Relaxed structures from a DFT study of Cl substituting for Mo at the coincidence interface of tetragonal MoSi2(110) with N-terminated WC-type TaN(0001)

They can include metastable forms and reference structures, such as a clean host or a free molecule. Learned potentials proposed many of the starting structures, and made any amorphous part.

A periodic cell (ClMo25N36Si52Ta27), relaxed in r2SCAN with the first 30 atoms held:
141
Lattice="9.0347 0 0 4.4959 7.8367 0 0.5034 -0.3891 24.8409" pbc="T T T"
Ta 1.524 0.861 20.766
Ta 4.496 0.863 20.803
Ta 2.999 3.505 20.783
Ta 9.02 3.482 20.843
Ta 4.472 6.081 20.781
Ta 7.511 6.122 20.767
Ta 10.539 6.083 20.791
Ta 7.519 0.87 20.866
Ta 6.007 3.479 20.857
N 9.16 1.657 22.003
N 10.509 4.342 21.984
N 4.483 4.357 21.986
N 7.504 4.51 22
N 12.018 6.946 21.991
N 2.969 1.717 22.114
N 5.902 1.678 22.077
N 5.995 6.963 22.062
N 8.972 6.95 22.118
Mo 2.975 -0.02 23.654
Si 9.589 1.343 23.716
Si 7.448 5.036 23.714
Si 5.285 6.551 23.707
Si 5.327 1.342 23.775
Si 2.987 2.552 23.764
Si 9.707 6.548 23.767
Mo 9.79 3.927 23.936
Mo 7.496 -0.088 23.971
Mo 5.165 3.935 23.969
Si 11.974 5.192 24.121
Si 7.537 2.621 24.21
Si 3.56 1 1.234
Si 5.864 7.567 1.176
Si 8.121 0.983 1.296
Mo 5.825 2.312 1.338
Mo 10.369 2.322 1.261
Si 3.595 3.624 1.295
Si 10.336 4.923 1.343
Si 5.813 4.962 1.296
Mo 8.095 6.247 1.259
Mo 12.625 6.25 1.347
Si 10.35 7.561 1.294
Si 8.132 3.647 1.399
Mo 2.456 0.359 3.532
Si 9.251 1.668 3.54
Si 2.434 2.957 3.531
Si 6.968 5.601 3.535
Si 9.192 6.885 3.525
Mo 6.971 0.366 3.561
Si 4.71 1.667 3.566
Si 6.943 2.96 3.568
Mo 4.706 4.273 3.565
Mo 9.224 4.281 3.562
Si 11.503 5.599 3.555
Si 4.694 6.889 3.555
Si 3.552 0.998 5.807
Si 8.083 1.002 5.804
Mo 5.827 2.31 5.819
Mo 10.348 2.314 5.801
Si 3.581 3.631 5.817
Si 8.094 3.623 5.798
Si 5.803 4.919 5.816
Si 10.342 4.922 5.812
Mo 8.075 6.232 5.792
Mo 12.6 6.24 5.816
Si 5.828 7.546 5.81
Si 10.35 7.548 5.79
Si 9.225 1.65 8.05
Mo 9.206 4.261 8.028
Si 6.957 5.59 8.04
Si 9.196 6.856 7.996
Mo 2.437 0.356 8.067
Mo 6.955 0.36 8.075
Si 4.676 1.671 8.06
Si 2.41 2.948 8.077
Si 6.944 2.977 8.077
Mo 4.68 4.271 8.094
Si 11.487 5.593 8.085
Si 4.689 6.891 8.131
Si 5.588 -0.089 10.157
Si 10.273 4.846 10.221
Mo 8.102 6.211 10.223
Si 8.094 1.118 10.284
Mo 10.31 2.304 10.316
Mo 5.803 2.399 10.263
Si 8.1 3.641 10.332
Si 5.925 5.01 10.296
Mo 12.676 6.173 10.288
Si 3.465 1.01 10.396
Si 3.427 3.569 10.361
Si 5.89 7.51 10.51
Cl 11.118 6.885 11.911
Si 4.697 4.309 12.089
Si 6.676 1.683 12.309
Mo 8.74 0.096 12.543
Si 8.099 5.831 12.664
Si 10.608 2.665 12.835
N 9.169 1.82 13.777
N 2.866 1.852 13.792
N 10.564 4.193 13.78
N 4.568 4.351 13.809
N 7.595 4.497 13.764
N 8.972 6.862 13.806
N 6.054 1.748 13.873
N 5.955 7.012 13.854
N 12.151 7.018 14.028
Ta 4.484 0.86 15.003
Ta 6.07 3.501 15.047
Ta 10.541 6.079 15.046
Ta 1.528 0.829 15.066
Ta 7.558 0.915 15.135
Ta 3.062 3.5 15.071
Ta 9.005 3.54 15.056
Ta 4.549 6.08 15.083
Ta 7.49 6.142 15.142
N 3.03 1.742 16.516
N 6.029 1.742 16.526
N 4.546 4.351 16.528
N 7.534 4.365 16.539
N 10.535 4.358 16.507
N 9.033 6.98 16.517
N 9.034 1.749 16.561
N 5.994 6.973 16.573
N 12.031 6.977 16.577
Ta 1.509 0.88 17.94
Ta 4.525 0.876 17.925
Ta 3.016 3.483 17.926
Ta 6.024 3.482 17.945
Ta 9.032 3.488 17.945
Ta 4.501 6.096 17.945
Ta 10.529 6.104 17.928
Ta 7.528 0.876 17.971
Ta 7.52 6.103 17.952
N 3.017 1.756 19.337
N 4.512 4.35 19.331
N 10.53 4.356 19.33
N 5.995 6.966 19.334
N 9.033 6.971 19.342
N 12.024 6.967 19.343
N 6.013 1.745 19.378
N 9.039 1.749 19.362
N 7.521 4.357 19.357

A periodic cell (ClMo25N36Si52Ta27), relaxed in r2SCAN with the first 30 atoms held:
141
Lattice="9.0347 0 0 4.4959 7.8367 0 0.5034 -0.3891 24.8409" pbc="T T T"
Ta 1.524 0.861 20.766
Ta 4.496 0.863 20.803
Ta 2.999 3.505 20.783
Ta 9.02 3.482 20.843
Ta 4.472 6.081 20.781
Ta 7.511 6.122 20.767
Ta 10.539 6.083 20.791
Ta 7.519 0.87 20.866
Ta 6.007 3.479 20.857
N 9.16 1.657 22.003
N 10.509 4.342 21.984
N 4.483 4.357 21.986
N 7.504 4.51 22
N 12.018 6.946 21.991
N 2.969 1.717 22.114
N 5.902 1.678 22.077
N 5.995 6.963 22.062
N 8.972 6.95 22.118
Mo 2.975 -0.02 23.654
Si 9.589 1.343 23.716
Si 7.448 5.036 23.714
Si 5.285 6.551 23.707
Si 5.327 1.342 23.775
Si 2.987 2.552 23.764
Si 9.707 6.548 23.767
Mo 9.79 3.927 23.936
Mo 7.496 -0.088 23.971
Mo 5.165 3.935 23.969
Si 11.974 5.192 24.121
Si 7.537 2.621 24.21
Si 3.564 1.026 1.23
Si 5.867 7.59 1.171
Si 8.123 1.007 1.292
Mo 5.828 2.336 1.337
Mo 10.372 2.347 1.257
Si 3.599 3.649 1.295
Si 10.337 4.948 1.342
Si 5.818 4.986 1.292
Mo 8.099 6.273 1.256
Mo 12.629 6.274 1.341
Si 10.352 7.584 1.294
Si 8.133 3.674 1.397
Mo 2.463 0.406 3.525
Si 9.257 1.715 3.53
Si 2.442 3.006 3.524
Si 6.977 5.647 3.534
Si 11.508 5.645 3.55
Si 4.7 6.934 3.547
Si 9.2 6.93 3.526
Mo 6.978 0.412 3.554
Si 4.72 1.714 3.559
Si 6.953 3.008 3.57
Mo 4.715 4.321 3.559
Mo 9.231 4.327 3.558
Si 3.572 1.069 5.78
Si 8.091 1.068 5.786
Mo 5.842 2.379 5.811
Mo 10.359 2.387 5.785
Si 3.595 3.701 5.808
Si 8.11 3.699 5.815
Si 5.82 4.988 5.809
Si 10.347 4.991 5.814
Mo 8.091 6.3 5.791
Mo 12.605 6.305 5.805
Si 5.838 7.611 5.794
Si 10.357 7.613 5.794
Mo 2.457 0.436 8.013
Si 9.25 1.736 8.013
Si 2.421 3.039 8.039
Si 9.206 6.956 8.021
Mo 6.972 0.449 8.063
Si 4.69 1.76 8.077
Si 6.96 3.067 8.055
Mo 4.706 4.36 8.072
Mo 9.218 4.364 8.063
Si 6.981 5.676 8.066
Si 11.472 5.661 8.112
Si 4.681 6.958 8.071
Si 5.694 -0.108 10.176
Si 8.024 1.39 10.206
Mo 10.33 2.39 10.236
Si 5.896 7.667 10.227
Mo 5.752 2.469 10.263
Si 3.432 3.673 10.265
Si 5.924 5.118 10.338
Mo 12.62 6.203 10.256
Mo 8.087 6.346 10.293
Si 3.497 1.099 10.368
Si 8.127 3.793 10.368
Si 10.33 4.942 10.474
Cl 8.218 0.019 11.923
Si 4.713 4.284 12.073
Si 5.787 1.248 12.285
Mo 10.688 6.606 12.349
Si 10.514 2.557 12.837
Si 7.484 6.01 12.753
N 2.844 1.809 13.796
N 10.533 4.136 13.795
N 4.546 4.326 13.784
N 7.517 4.494 13.819
N 6.164 6.827 13.808
N 9.002 6.825 13.804
N 6.046 1.725 13.879
N 9.209 1.82 13.862
N 11.915 6.829 13.964
Ta 1.519 0.722 15.022
Ta 4.474 0.848 15.047
Ta 8.937 3.504 15.031
Ta 4.505 6.074 15.03
Ta 7.568 0.841 15.084
Ta 3.073 3.473 15.051
Ta 6.037 3.451 15.053
Ta 10.491 5.995 15.116
Ta 7.544 6.083 15.222
N 3.009 1.709 16.507
N 6.019 1.704 16.52
N 9.013 1.71 16.548
N 4.525 4.337 16.51
N 10.52 4.31 16.532
N 7.51 4.322 16.572
N 5.995 6.939 16.562
N 12.024 6.949 16.557
N 9.035 6.965 16.563
Ta 1.497 0.857 17.927
Ta 4.519 0.858 17.939
Ta 3.005 3.463 17.923
Ta 6.011 3.46 17.947
Ta 9.021 3.455 17.946
Ta 4.495 6.08 17.927
Ta 7.524 0.852 17.953
Ta 7.51 6.08 17.978
Ta 10.526 6.08 17.954
N 3.008 1.745 19.337
N 4.504 4.343 19.328
N 10.524 4.336 19.335
N 5.984 6.954 19.332
N 12.026 6.954 19.34
N 6.014 1.73 19.378
N 9.034 1.732 19.357
N 7.516 4.338 19.364
N 9.03 6.96 19.354

A periodic cell (ClMo25N36Si52Ta27), relaxed in r2SCAN with the first 30 atoms held:
141
Lattice="9.0347 0 0 4.4959 7.8367 0 0.5034 -0.3891 24.8409" pbc="T T T"
Ta 1.524 0.861 20.766
Ta 4.496 0.863 20.803
Ta 2.999 3.505 20.783
Ta 9.02 3.482 20.843
Ta 4.472 6.081 20.781
Ta 7.511 6.122 20.767
Ta 10.539 6.083 20.791
Ta 7.519 0.87 20.866
Ta 6.007 3.479 20.857
N 9.16 1.657 22.003
N 10.509 4.342 21.984
N 4.483 4.357 21.986
N 7.504 4.51 22
N 12.018 6.946 21.991
N 2.969 1.717 22.114
N 5.902 1.678 22.077
N 5.995 6.963 22.062
N 8.972 6.95 22.118
Mo 2.975 -0.02 23.654
Si 9.589 1.343 23.716
Si 7.448 5.036 23.714
Si 5.285 6.551 23.707
Si 5.327 1.342 23.775
Si 2.987 2.552 23.764
Si 9.707 6.548 23.767
Mo 9.79 3.927 23.936
Mo 7.496 -0.088 23.971
Mo 5.165 3.935 23.969
Si 11.974 5.192 24.121
Si 7.537 2.621 24.21
Si 3.548 1.023 1.241
Si 5.853 7.589 1.178
Si 8.107 1.004 1.303
Mo 5.814 2.335 1.345
Mo 10.356 2.345 1.272
Si 3.585 3.647 1.301
Si 10.322 4.947 1.347
Si 5.802 4.984 1.301
Mo 8.084 6.272 1.27
Si 10.339 7.583 1.3
Si 8.119 3.673 1.406
Mo 12.612 6.272 1.355
Si 9.226 1.708 3.545
Si 2.41 2.998 3.541
Si 6.95 5.645 3.548
Si 9.171 6.927 3.536
Mo 2.432 0.4 3.553
Mo 6.947 0.41 3.576
Si 4.69 1.71 3.576
Si 6.922 3.003 3.583
Mo 4.687 4.313 3.576
Mo 9.203 4.323 3.581
Si 11.48 5.642 3.564
Si 4.67 6.93 3.564
Si 3.513 1.052 5.813
Si 8.052 1.063 5.82
Mo 5.793 2.376 5.847
Mo 10.314 2.373 5.818
Si 3.546 3.695 5.812
Si 8.074 3.693 5.826
Si 5.777 4.987 5.815
Si 10.312 4.992 5.843
Mo 8.049 6.294 5.822
Mo 12.566 6.298 5.828
Si 5.786 7.604 5.836
Si 10.314 7.605 5.816
Si 2.354 3.036 8.041
Mo 2.356 0.405 8.112
Mo 6.91 0.447 8.085
Si 4.628 1.733 8.071
Si 9.169 1.72 8.089
Si 6.916 3.057 8.08
Mo 4.644 4.354 8.089
Mo 9.202 4.363 8.1
Si 6.921 5.681 8.057
Si 11.476 5.684 8.133
Si 4.592 6.93 8.144
Si 9.171 6.958 8.072
Si 3.456 3.459 10.216
Si 5.681 -0.124 10.27
Si 8.002 1.167 10.32
Mo 10.294 2.395 10.32
Mo 5.718 2.462 10.264
Si 8.061 3.669 10.335
Si 6.012 4.973 10.277
Mo 8.03 6.327 10.304
Si 3.498 1.041 10.362
Si 10.107 4.877 10.465
Si 1.437 -0.143 10.552
Cl 3.692 5.766 11.478
Si 6.431 1.136 12.241
Si 5.014 3.967 12.192
Mo 10.619 6.447 12.267
Mo 8.73 0.107 12.377
Si 7.564 6.038 12.758
Si 10.583 2.6 12.856
N 9.188 1.754 13.749
N 10.558 4.208 13.729
N 6.164 6.852 13.75
N 6.058 1.688 13.842
N 2.89 1.811 13.768
N 4.592 4.283 13.806
N 7.55 4.503 13.794
N 9.012 6.861 13.777
N 12.051 6.95 13.856
Ta 4.505 0.854 15.012
Ta 6.085 3.444 15.047
Ta 9.004 3.5 15.035
Ta 4.552 6.059 15.028
Ta 1.557 0.783 15.053
Ta 7.591 0.868 15.093
Ta 3.063 3.474 15.064
Ta 10.556 6.032 15.077
Ta 7.562 6.087 15.21
N 3.031 1.72 16.507
N 6.044 1.709 16.515
N 9.061 1.724 16.532
N 4.555 4.337 16.506
N 10.541 4.328 16.511
N 6.017 6.939 16.548
N 9.069 6.966 16.538
N 12.052 6.952 16.529
N 7.545 4.327 16.553
Ta 1.518 0.858 17.928
Ta 4.537 0.86 17.929
Ta 3.023 3.468 17.921
Ta 6.033 3.463 17.943
Ta 9.042 3.463 17.94
Ta 4.515 6.08 17.922
Ta 10.545 6.085 17.937
Ta 7.544 0.856 17.951
Ta 7.531 6.082 17.969
N 3.02 1.745 19.336
N 4.517 4.344 19.328
N 10.535 4.343 19.33
N 5.996 6.954 19.331
N 9.041 6.963 19.347
N 12.035 6.956 19.335
N 6.023 1.732 19.375
N 9.044 1.735 19.355
N 7.528 4.341 19.361

A periodic cell (ClMo25N36Si52Ta27), relaxed in r2SCAN with the first 30 atoms held:
141
Lattice="9.0347 0 0 4.4959 7.8367 0 0.5034 -0.3891 24.8409" pbc="T T T"
Ta 1.524 0.861 20.766
Ta 4.496 0.863 20.803
Ta 2.999 3.505 20.783
Ta 9.02 3.482 20.843
Ta 4.472 6.081 20.781
Ta 7.511 6.122 20.767
Ta 10.539 6.083 20.791
Ta 7.519 0.87 20.866
Ta 6.007 3.479 20.857
N 9.16 1.657 22.003
N 10.509 4.342 21.984
N 4.483 4.357 21.986
N 7.504 4.51 22
N 12.018 6.946 21.991
N 2.969 1.717 22.114
N 5.902 1.678 22.077
N 5.995 6.963 22.062
N 8.972 6.95 22.118
Mo 2.975 -0.02 23.654
Si 9.589 1.343 23.716
Si 7.448 5.036 23.714
Si 5.285 6.551 23.707
Si 5.327 1.342 23.775
Si 2.987 2.552 23.764
Si 9.707 6.548 23.767
Mo 9.79 3.927 23.936
Mo 7.496 -0.088 23.971
Mo 5.165 3.935 23.969
Si 11.974 5.192 24.121
Si 7.537 2.621 24.21
Si 3.571 0.993 1.235
Si 5.873 7.56 1.177
Si 8.128 0.976 1.297
Mo 5.834 2.305 1.337
Mo 10.378 2.315 1.257
Si 3.603 3.617 1.294
Si 10.344 4.915 1.345
Si 5.823 4.956 1.295
Mo 8.105 6.24 1.257
Mo 12.634 6.242 1.345
Si 10.359 7.554 1.298
Si 8.14 3.639 1.401
Mo 2.474 0.348 3.532
Si 9.263 1.654 3.538
Si 2.448 2.942 3.527
Si 6.99 5.589 3.535
Si 9.213 6.874 3.527
Mo 6.99 0.35 3.562
Si 4.731 1.654 3.573
Si 6.961 2.945 3.579
Mo 4.723 4.263 3.557
Mo 9.238 4.266 3.564
Si 11.518 5.586 3.555
Si 4.71 6.876 3.552
Si 3.592 0.981 5.825
Si 8.105 0.984 5.813
Mo 5.856 2.286 5.82
Mo 10.368 2.297 5.793
Si 3.605 3.599 5.783
Si 8.115 3.599 5.839
Si 5.844 4.895 5.785
Si 10.36 4.905 5.809
Mo 8.106 6.217 5.791
Mo 12.622 6.219 5.823
Si 5.853 7.53 5.795
Si 10.369 7.527 5.806
Mo 2.462 0.327 8.048
Si 2.451 2.909 8.011
Mo 4.721 4.24 8.016
Si 7.003 5.551 8.004
Mo 6.992 0.321 8.087
Si 9.252 1.633 8.072
Si 4.752 1.655 8.15
Mo 9.248 4.252 8.056
Si 11.486 5.552 8.09
Si 4.724 6.875 8.094
Si 9.221 6.851 8.054
Si 6.944 2.924 8.166
Si 3.499 3.652 10.159
Si 5.833 5.008 10.151
Si 5.638 -0.037 10.258
Si 3.464 0.92 10.29
Si 7.973 1.261 10.309
Mo 10.413 2.313 10.312
Si 8.21 3.65 10.273
Mo 8.033 6.173 10.289
Mo 12.67 6.158 10.262
Si 10.355 4.868 10.396
Si 5.852 7.509 10.435
Cl 5.326 3.231 11.542
Si 6.511 0.996 12.263
Mo 10.516 6.387 12.306
Mo 8.853 0.163 12.393
Si 3.754 5.496 12.613
Si 7.566 6.051 12.743
Si 10.584 2.654 12.831
N 9.162 1.839 13.741
N 10.532 4.277 13.729
N 6.047 1.696 13.774
N 2.863 1.879 13.789
N 4.42 4.488 13.842
N 7.503 4.546 13.791
N 6.118 6.949 13.763
N 8.958 6.896 13.788
N 12.054 6.861 13.833
Ta 4.483 0.91 14.995
Ta 6.012 3.522 14.992
Ta 8.954 3.553 15.028
Ta 1.526 0.848 15.053
Ta 7.567 0.893 15.07
Ta 3.023 3.521 15.09
Ta 4.541 6.132 15.138
Ta 10.487 6.074 15.099
Ta 7.514 6.13 15.208
N 3.009 1.753 16.514
N 6.018 1.751 16.482
N 9.026 1.757 16.524
N 4.524 4.375 16.531
N 7.505 4.359 16.537
N 10.509 4.364 16.519
N 9.034 6.996 16.54
N 12.024 6.988 16.538
N 6.003 6.988 16.577
Ta 1.501 0.887 17.933
Ta 4.52 0.888 17.924
Ta 7.523 0.885 17.943
Ta 3.003 3.491 17.932
Ta 6.011 3.487 17.931
Ta 9.018 3.487 17.936
Ta 10.522 6.111 17.946
Ta 4.498 6.108 17.953
Ta 7.513 6.107 17.972
N 3.01 1.758 19.336
N 4.507 4.354 19.332
N 10.521 4.356 19.332
N 5.991 6.973 19.338
N 9.03 6.979 19.348
N 12.021 6.978 19.341
N 6.012 1.748 19.369
N 9.031 1.75 19.353
N 7.513 4.354 19.357

A slab (ClMo25N36Si52Ta27), relaxed in r2SCAN with the first 30 atoms held:
141
Lattice="9.0347 0 0 4.4959 7.8367 0 0 0 36.56" pbc="T T F"
Ta 1.524 0.861 13.285
Ta 4.496 0.863 13.322
Ta 2.999 3.505 13.303
Ta 4.472 6.081 13.3
Ta 7.511 6.122 13.287
Ta 10.539 6.083 13.31
Ta 7.519 0.87 13.385
Ta 6.007 3.479 13.376
Ta 9.02 3.482 13.363
N 9.16 1.657 14.522
N 10.509 4.342 14.503
N 4.483 4.357 14.505
N 7.504 4.51 14.52
N 12.018 6.946 14.511
N 2.969 1.717 14.634
N 5.902 1.678 14.597
N 5.995 6.963 14.581
N 8.972 6.95 14.637
Si 9.589 1.343 16.235
Si 7.448 5.036 16.233
Si 5.285 6.551 16.226
Mo 7.471 7.817 16.174
Si 5.327 1.342 16.294
Si 2.987 2.552 16.283
Si 9.707 6.548 16.286
Mo 5.165 3.935 16.488
Mo 9.79 3.927 16.455
Mo 11.992 7.749 16.491
Si 11.974 5.192 16.64
Si 7.537 2.621 16.73
N 6.027 1.749 6.52
N 9.043 1.748 6.514
N 3.018 1.75 6.503
N 4.517 4.361 6.507
N 7.527 4.364 6.513
N 10.538 4.361 6.506
N 6.013 6.973 6.497
N 9.027 6.974 6.504
N 12.038 6.976 6.509
Ta 1.507 0.871 7.495
Ta 4.515 0.873 7.505
Ta 7.528 0.877 7.516
Ta 3.004 3.484 7.493
Ta 6.018 3.485 7.514
Ta 9.023 3.484 7.51
Ta 4.505 6.1 7.492
Ta 7.513 6.101 7.496
Ta 10.524 6.1 7.495
N 3.004 1.74 9.08
N 6.017 1.742 9.1
N 9.018 1.742 9.092
N 4.506 4.349 9.082
N 7.51 4.347 9.091
N 10.519 4.351 9.08
N 5.998 6.965 9.075
N 9.011 6.968 9.081
N 12.021 6.973 9.084
Ta 1.5 0.871 10.449
Ta 2.999 3.482 10.449
Ta 4.496 6.095 10.448
Ta 7.509 6.096 10.45
Ta 4.512 0.871 10.463
Ta 7.522 0.872 10.477
Ta 6.011 3.482 10.474
Ta 9.019 3.482 10.467
Ta 10.52 6.096 10.451
N 5.991 6.96 11.848
N 6.012 1.74 11.904
N 9.031 1.742 11.881
N 3.007 1.754 11.862
N 4.5 4.353 11.856
N 7.516 4.358 11.879
N 10.523 4.353 11.856
N 9.024 6.963 11.864
N 12.022 6.965 11.859
Si 6.376 7.184 18.54
Si 4.072 0.617 18.603
Mo 1.847 1.94 18.638
Mo 8.608 5.865 18.638
Si 8.63 0.6 18.665
Mo 6.338 1.93 18.71
Si 4.108 3.243 18.665
Si 10.847 4.541 18.71
Si 6.325 4.579 18.665
Mo 4.101 5.867 18.717
Si 10.862 7.179 18.665
Si 8.643 3.265 18.767
Si 5.23 1.29 20.938
Si 9.769 1.29 20.912
Si 2.954 2.581 20.906
Si 7.463 2.584 20.944
Mo 5.228 3.897 20.944
Mo 9.745 3.903 20.944
Si 7.491 5.226 20.92
Si 12.022 5.223 20.931
Si 5.213 6.512 20.927
Si 9.711 6.507 20.908
Mo 7.47 7.82 20.92
Mo 11.985 7.826 20.944
Si 4.085 0.625 23.18
Si 8.613 0.63 23.18
Mo 1.837 1.946 23.195
Mo 6.353 1.944 23.203
Si 4.108 3.259 23.19
Si 8.622 3.257 23.185
Si 6.343 4.554 23.193
Si 10.86 4.554 23.196
Mo 4.093 5.862 23.198
Mo 8.606 5.858 23.201
Si 6.355 7.17 23.194
Si 10.869 7.173 23.19
Si 2.94 2.577 25.439
Si 7.471 2.587 25.429
Mo 11.998 7.798 25.445
Si 5.234 1.285 25.459
Si 9.754 1.291 25.457
Mo 5.222 3.924 25.469
Mo 9.735 3.914 25.466
Si 7.493 5.217 25.495
Si 12.028 5.223 25.451
Si 5.211 6.503 25.502
Si 9.707 6.515 25.492
Mo 7.467 7.813 25.453
Mo 6.335 1.954 27.606
Si 4.146 3.133 27.595
Si 10.885 4.511 27.596
Si 3.977 0.641 27.743
Si 8.631 0.679 27.688
Mo 1.834 1.976 27.657
Si 8.538 3.205 27.692
Mo 8.656 5.883 27.734
Si 6.368 7.183 27.717
Si 10.936 7.273 27.657
Si 6.393 4.608 27.803
Mo 4.104 5.839 27.794
Si 5.404 0.338 29.626
Si 3.104 3.667 29.635
Mo 10.899 5.845 29.62
Si 5.528 3.318 29.678
Si 9.587 3.801 29.684
Cl 4.103 6.737 30.23

A slab (Mo26N36Si52Ta27), relaxed in r2SCAN with the first 30 atoms held:
141
Lattice="9.0347 0 0 4.4959 7.8367 0 0 0 36.56" pbc="T T F"
Ta 1.524 0.861 13.285
Ta 4.496 0.863 13.322
Ta 2.999 3.505 13.303
Ta 4.472 6.081 13.3
Ta 7.511 6.122 13.287
Ta 10.539 6.083 13.31
Ta 7.519 0.87 13.385
Ta 6.007 3.479 13.376
Ta 9.02 3.482 13.363
N 9.16 1.657 14.522
N 10.509 4.342 14.503
N 4.483 4.357 14.505
N 7.504 4.51 14.52
N 12.018 6.946 14.511
N 2.969 1.717 14.634
N 5.902 1.678 14.597
N 5.995 6.963 14.581
N 8.972 6.95 14.637
Si 9.589 1.343 16.235
Si 7.448 5.036 16.233
Si 5.285 6.551 16.226
Mo 7.471 7.817 16.174
Si 5.327 1.342 16.294
Si 2.987 2.552 16.283
Si 9.707 6.548 16.286
Mo 5.165 3.935 16.488
Mo 9.79 3.927 16.455
Mo 11.992 7.749 16.491
Si 11.974 5.192 16.64
Si 7.537 2.621 16.73
N 6.027 1.749 6.52
N 9.042 1.749 6.514
N 3.018 1.75 6.503
N 4.517 4.361 6.507
N 7.527 4.365 6.513
N 10.538 4.361 6.506
N 6.013 6.974 6.497
N 9.027 6.974 6.504
N 12.038 6.976 6.509
Ta 1.507 0.871 7.495
Ta 4.515 0.873 7.505
Ta 7.528 0.877 7.516
Ta 3.004 3.484 7.493
Ta 6.018 3.485 7.514
Ta 9.023 3.484 7.51
Ta 4.505 6.1 7.492
Ta 7.513 6.101 7.496
Ta 10.524 6.1 7.495
N 3.004 1.74 9.08
N 6.017 1.742 9.1
N 9.018 1.742 9.092
N 4.506 4.349 9.082
N 7.51 4.347 9.091
N 10.519 4.351 9.08
N 5.998 6.965 9.075
N 9.011 6.968 9.081
N 12.021 6.973 9.084
Ta 1.5 0.871 10.449
Ta 2.999 3.482 10.449
Ta 4.496 6.095 10.448
Ta 7.509 6.096 10.45
Ta 4.512 0.871 10.463
Ta 7.522 0.872 10.477
Ta 6.011 3.482 10.474
Ta 9.019 3.482 10.466
Ta 10.52 6.096 10.451
N 5.99 6.96 11.848
N 6.012 1.74 11.904
N 9.031 1.742 11.881
N 3.007 1.754 11.862
N 4.5 4.353 11.856
N 7.516 4.359 11.88
N 10.523 4.353 11.856
N 9.024 6.963 11.864
N 12.022 6.965 11.859
Si 6.376 7.183 18.543
Si 4.073 0.617 18.606
Mo 1.846 1.939 18.633
Mo 8.607 5.864 18.632
Si 8.631 0.6 18.667
Mo 6.338 1.929 18.707
Si 4.107 3.241 18.666
Si 10.847 4.539 18.711
Si 6.326 4.578 18.665
Mo 4.101 5.866 18.713
Si 10.862 7.178 18.667
Si 8.642 3.263 18.769
Si 5.23 1.288 20.942
Si 9.768 1.288 20.92
Si 2.952 2.578 20.91
Si 7.465 2.581 20.946
Mo 5.227 3.894 20.94
Mo 9.744 3.901 20.939
Si 7.49 5.223 20.92
Si 12.02 5.22 20.929
Si 5.213 6.511 20.925
Si 9.714 6.506 20.906
Mo 7.471 7.818 20.912
Mo 11.986 7.825 20.939
Si 4.084 0.624 23.188
Si 8.612 0.627 23.2
Mo 1.838 1.941 23.192
Mo 6.356 1.934 23.198
Si 4.102 3.253 23.19
Si 8.626 3.251 23.189
Si 6.34 4.548 23.196
Si 10.862 4.547 23.198
Mo 4.089 5.866 23.185
Mo 8.608 5.856 23.185
Si 6.358 7.173 23.189
Si 10.869 7.17 23.192
Si 7.477 2.591 25.43
Mo 5.224 3.905 25.44
Si 12.014 5.21 25.424
Mo 7.467 7.807 25.444
Si 5.215 1.297 25.452
Si 9.767 1.285 25.492
Si 2.958 2.58 25.481
Mo 9.749 3.905 25.454
Si 7.503 5.213 25.452
Si 5.226 6.518 25.459
Si 9.718 6.501 25.481
Mo 11.985 7.806 25.475
Mo 6.317 2.005 27.612
Si 11.014 4.497 27.61
Mo 4.16 5.833 27.649
Si 4.036 0.644 27.72
Si 8.541 0.793 27.741
Mo 1.79 1.947 27.674
Si 8.581 3.277 27.678
Si 6.399 4.601 27.67
Mo 8.654 5.839 27.682
Si 10.715 7.334 27.72
Si 4.093 3.186 27.849
Si 6.495 7.144 27.806
Si 9.976 3.705 29.601
Mo 4.747 7.227 29.606
Si 7.097 0.56 29.743
Si 5.789 3.341 29.715
Mo 10.985 5.954 29.654
Si 3.988 4.798 30.03
